Calculated properties

Calculations on a neutral vacancy on the Se sublattice in Sr₂Ca₅Zn₂As₂Se₆ (P3̄m1, No. 164) (selenium chemical potential at its upper limit) with r²SCAN+rVV10 yield a formation energy of 5.2 eV.

With DFT-r2SCAN, we obtain for interstitial H in BeGa2SnAs4 (I-4) a volume that one added H atom takes up of 12.7 Å³ and a change of the cell's net moment with one H atom added of 0.00 μB.

Calculations on the Ca₃Ga₃SbSi₂O₁₄(101̄0) surface (P321, No. 150) with DFT-r2SCAN yield a surface energy of 1.1 J/m2.

With DFT-r2SCAN, we obtain for Na₂GaIO₆ (P2₁/c, No. 14) a volume of 11 Å³/atom.